{"compound": "gaseous MoF2(NH2)⁺", "system": "triplet, cation of: amidodifluoromolybdenum", "method": "ωB97M-V//ωB97X-D3(BJ)", "remark": "the singlet is spin-contaminated, so the true gap is probably about twice this", "electronic energy difference (singlet minus triplet) [eV]": 0.27}